Al2GeO (I-42d), mobile electrons by HSE06 with spin–orbit coupling → Seebeck coefficient S at T = 300 K and doping concentration 1e+18 cm⁻³ 11 μV/K, Seebeck coefficient S at T = 300 K and doping concentration 1e+19 cm⁻³ 9 μV/K, Seebeck coefficient S at T = 300 K and doping concentration 1e+20 cm⁻³ -15 μV/K, Seebeck coefficient S at T = 300 K and doping concentration 1e+21 cm⁻³ -15 μV/K
half-Heusler TiPdSn, mobile electrons by HSE06 with spin–orbit coupling → Seebeck coefficient S at T = 300 K and doping concentration 1e+18 cm⁻³ -571 μV/K, Seebeck coefficient S at T = 300 K and doping concentration 1e+19 cm⁻³ -373 μV/K, Seebeck coefficient S at T = 300 K and doping concentration 1e+20 cm⁻³ -185 μV/K, Seebeck coefficient S at T = 300 K and doping concentration 1e+21 cm⁻³ -55 μV/K
CaLa2Te4 (I-42d), mobile holes (h⁺) by r²SCAN with spin–orbit coupling → Seebeck coefficient S at T = 300 K and doping concentration 1e+18 cm⁻³ 461 μV/K, Seebeck coefficient S at T = 300 K and doping concentration 1e+19 cm⁻³ 266 μV/K, Seebeck coefficient S at T = 300 K and doping concentration 1e+20 cm⁻³ 107 μV/K, Seebeck coefficient S at T = 300 K and doping concentration 1e+21 cm⁻³ 49 μV/K
wurtzite MgTe (P6_3mc), mobile holes (h⁺) by HSE06 with spin–orbit coupling → Seebeck coefficient S at T = 300 K and doping concentration 1e+18 cm⁻³ 547 μV/K, Seebeck coefficient S at T = 300 K and doping concentration 1e+19 cm⁻³ 350 μV/K, Seebeck coefficient S at T = 300 K and doping concentration 1e+20 cm⁻³ 165 μV/K, Seebeck coefficient S at T = 300 K and doping concentration 1e+21 cm⁻³ 46 μV/K